With HSE06 (relaxed in HSE06), we obtain for interstitial oxygen in amorphous InGaZnO4 (at a site where it rests at charge 0 as a peroxide ion, with O bonded to Ga at 1.98 Å, Zn at 2.23 Å, In at 2.25 Å, and O bonded to Ga at 1.97 Å, Zn at 2.43 Å) (remark: a learned potential made the glass; not checked against measurements, and a related check on crystals missed; one site in one model) an effective U of the defect of -0.13 eV.
Calculations on V_O near the a-HfO2/a-In3GaZn2O8 interface (layer: amorphous In3GaZn2O8, distance from interface 1: 0.5 Å, bonded atoms: 1 Ga + 1 Hf + 1 Zn) with HISS (remark: one site in one model; a lower structure may be missing; the same calculation in HSE06 missed its lab check) yield an effective correlation energy U (negative for negative-U behavior), charge state +1 of -1.31 eV.
With HSE06, we obtain for H interstitial near the nitrided SiO2/4H-SiC interface on the polar (0001) and (000-1) faces (1.0 Å into the amorphous SiO2 from interface 2, the C face, (000-1), of 4H-SiC against nitrided SiO2, bonded to 1 O at charge +1, bonded to 1 O at charge -1) (remark: one site in one model; the H stays a proton, with its electrons on the stack's own atoms; this method missed its lab check) an effective correlation energy U (negative for negative-U behavior), charge state 0 of 0.67 eV.
Calculations on V_O near the a-Al2O3/a-InGaZnO4 interface (1.4 Å deep in the a-Al2O3 layer measured from interface 2, bonded to 3 Al) with r²SCAN (remark: one site in one model; a nearby site is lower; a lower state of another sort isn't counted; not converged with the cell's size; a lower structure may be missing; the same calculation in HSE06 missed its lab check) yield an effective correlation energy U (negative for negative-U behavior), charge state +1 of -1.80 eV.
Calculations on an N dangling bond (backed by two Si) near the interface of Si3N4 on Si(001) (at a depth of 0.1 Å in amorphous Si3N4 from interface 2) with r²SCAN (remark: one site in one model; the same calculation in HSE06 missed its lab check) yield an effective correlation energy U (negative for negative-U behavior), charge state 0 of 1.54 eV.
With r²SCAN, we obtain for an O vacancy near the interface of Si2N2O on Si(001) (2.3 Å into the amorphous Si2N2O from interface 2, at a site bonded to 2 Si) (remark: one site in one model; includes a wider rearrangement of the stack; the same calculation in HSE06 missed its lab check) an effective correlation energy U (negative for negative-U behavior), charge state +1 of -0.99 eV.
Calculations on O vacancy in the vicinity of the a-InGaZnO4/a-SiO2 interface (model no. 2) (layer: amorphous InGaZnO4, distance from interface 2: 3.4 Å, bonded atoms: 1 Ga + 1 In + 1 Zn) with TASK (remark: one site in one model; includes a wider rearrangement of the stack; a lower structure may be missing; the same calculation in HSE06 missed its lab check) yield an effective correlation energy U (negative for negative-U behavior), charge state +1 of -0.26 eV.
With r²SCAN, we obtain for an O-O dimer formed by self-trapped holes (peroxide, defect charge +2) in an amorphous oxide with cation ratio In:Ga:Zn = 2:1:3 (on atoms no more than a few Å from an O site at the VB top that originally had one Zn–O bond of 1.93 Å and In–O bonds of 2.04 and 2.07 Å) (remark: a learned potential made the glass; not checked against measurements, and a related check on crystals missed; a single hole may be bound too weakly; one site in one model; the holes would rather be in the valence band) an effective U of the defect of 0.21 eV.
Calculations on interstitial O2 in a-InGaZnO with In:Ga:Zn = 2:3:1 (site bordering a void, geometry at charge 0: spin-triplet O2, both O atoms without metal bonds) with HISS (remark: a learned potential made the glass; not checked against measurements, and a related check on crystals missed; one site in one model) yield an effective U of the defect of 0.20 eV.
With HSE06, we obtain for amorphous indium gallium oxide (In:Ga = 2:1) with self-trapped holes forming a peroxide defect of charge +2 (on atoms up to a few Å from a valence-band-edge O atom initially bound to Ga at 1.86 and 1.87 Å and to In at 2.15 Å) (remark: a learned potential made the glass; not checked against measurements, and a related check on crystals missed; a single hole may be bound too weakly; one site in one model; includes a lasting rearrangement of the glass) an effective U of the defect of -0.86 eV.
Calculations on interstitial O2 in a-InGaZnO with In:Ga:Zn = 2:1:2 (void-adjacent site, q = 0 geometry: triplet O2, d(O–Zn) = 2.36 Å, no metal bond on the second O) with HSE06 (remark: a learned potential made the glass; not checked against measurements, and a related check on crystals missed; one site in one model) yield an effective U of the defect of 0.19 eV.
With HISS, we obtain for substitutional N on the O site in amorphous In-Zn-O (In:Zn = 1:1) (site average) (remark: a learned potential made the glass; not checked against measurements, and a related check on crystals missed; a single hole may be bound too weakly) an effective U of the defect of 0.25 eV.
Calculations on a Si vacancy near the interface of SiO2 on Si(001) under 1.5% biaxial compression (d = 2.1 Å into Si from interface 1, 4 bonded Si neighbours) with HSE06 (remark: one site in one model; not converged with the cell's size; this method missed its lab check) yield an effective correlation energy U (negative for negative-U behavior), charge state +1 of 0.50 eV.
With TASK, we obtain for interstitial H near the interface of HfO2/SiO2 on Si(001) (0.2 Å into the amorphous SiO2 from interface 1, the upper (001) face of Si against SiO2, bonded to 2 Si at charge +1, bonded to 1 Si at charge -1) (remark: one site in one model; its depth differs with its charge; the same calculation in HSE06 missed its lab check) an effective correlation energy U (negative for negative-U behavior), charge state 0 of -0.63 eV.
Calculations on an O vacancy near the interface of Al2O3 on cation-terminated In0.5Ga0.5As(001) (3.3 Å into the amorphous Al2O3 from interface 2, the lower cation-terminated (001) face of In0.5Ga0.5As against Al2O3, at a site bonded to 3 Al) with r²SCAN (remark: one site in one model; a nearby site is lower; a lower state of another sort isn't counted; a lower structure may be missing; the same calculation in HSE06 missed its lab check) yield an effective correlation energy U (negative for negative-U behavior), charge state +1 of -1.28 eV.
Calculations on O_i in a-Ga-Zn-O (Ga:Zn = 1:2) (O_a–O_b peroxo species when q = 0, r(O_a–Ga) = 1.89 Å, r(O_a–Zn) = 2.03 Å, r(O_b–Zn) = 2.05, 2.23, 2.24 Å) with DD-PBE0 (remark: a learned potential made the glass; not checked against measurements, and a related check on crystals missed; a single hole may be bound too weakly; one site in one model) yield an effective U of the defect of -0.26 eV.
Calculations on H interstitial defect in the vicinity of the monoclinic HfO2(001)/a-SiO2 interface (depth of 0.9 Å in amorphous SiO2 from interface 1, 1 O neighbor(s) in charge state +1, 1 Si neighbor(s) in charge state -1) with HSE06 (remark: one site in one model; the H stays a proton, with its electrons on the stack's own atoms; this method missed its lab check) yield an effective correlation energy U (negative for negative-U behavior), charge state 0 of -3.14 eV.
With HSE06 (relaxed in HSE06), we obtain for interstitial O in amorphous In-Ga-Zn oxide (In:Ga:Zn = 1:2:1) (at a site where it rests at charge 0 as a peroxide ion, with O bonded to In at 2.11 Å, Zn at 2.11 Å, and O bonded to Ga at 1.85 Å, In at 2.32 Å) (remark: a learned potential made the glass; not checked against measurements, and a related check on crystals missed; one site in one model) an effective U of the defect of -0.64 eV.
With HISS, we obtain for substitutional N on the O site in amorphous In-Ga-O (In:Ga = 1:5) (3-fold O site, pre-defect bonds to Ga of 1.84/1.90/1.98 Å) (remark: a learned potential made the glass; not checked against measurements, and a related check on crystals missed; a single hole may be bound too weakly; one site in one model; includes a lasting rearrangement of the glass) an effective U of the defect of -0.05 eV.
With TASK, we obtain for V_O near the a-HfO2/a-InGa3Zn2O8 interface (d = 2.5 Å from interface 1 into a-InGa3Zn2O8, first shell 2 Ga / 1 In) (remark: one site in one model; includes a wider rearrangement of the stack; not converged with the cell's size; a lower structure may be missing; the same calculation in HSE06 missed its lab check) an effective correlation energy U (negative for negative-U behavior), charge state +1 of -0.69 eV.
Calculations on N on O's site in amorphous In-Ga oxide (In:Ga = 3:1) (at an O site originally bonded to In at 2.15 Å, In at 2.16 Å, In at 2.17 Å, In at 2.21 Å) with r²SCAN (remark: a learned potential made the glass; not checked against measurements, and a related check on crystals missed; a single hole may be bound too weakly; one site in one model; includes a lasting rearrangement of the glass) yield an effective U of the defect of 0.16 eV.
Calculations on interstitial H near the interface of pseudomorphic Al0.25Ga0.75N on GaN(0001) (5.3 Å into the GaN from interface 1, the Ga face, (0001), of GaN against Al0.25Ga0.75N, bonded to 1 N at charge +1, bonded to 3 Ga at charge -1) with TASK (remark: one site in one model; the same calculation in HSE06 missed its lab check) yield an effective correlation energy U (negative for negative-U behavior), charge state 0 of -1.94 eV.
With DD-PBE0, we obtain for interstitial O in amorphous Ga2O3 (at a site where it rests at charge 0 as a peroxide ion, with O bonded to Ga at 1.86 Å, Ga at 2.16 Å, and O bonded to Ga at 1.90 Å, Ga at 2.16 Å) (remark: a learned potential made the glass; not checked against measurements, and a related check on crystals missed; a single hole may be bound too weakly; one site in one model) an effective U of the defect of -1.40 eV.
With r²SCAN, we obtain for a Ga vacancy near the interface of Al2O3 on GaN(0001) (1.6 Å into the GaN from interface 2, the N face, (000-1), of GaN against Al2O3, at a site bonded to 4 N) (remark: one site in one model; the defect moves or rebonds away from this site; the same calculation in HSE06 missed its lab check) an effective correlation energy U (negative for negative-U behavior), charge state +2 of 0.62 eV, an effective correlation energy U (negative for negative-U behavior), charge state +1 of -0.66 eV and an effective correlation energy U (negative for negative-U behavior), charge state 0 of 0.48 eV.